DFT results

## indium telluride (In<sub>3</sub>Te<sub>4</sub>) [R-3m, no. 166], (0001) biaxial strain, ε = +1%
DFT (LDA) results
volume: 29.7 Å³/atom

## zirconium molybdenum nitride (ZrMoN<sub>2</sub>) [P312, no. 149]
DFT (PBEsol) results
volume: 10.8 Å³/atom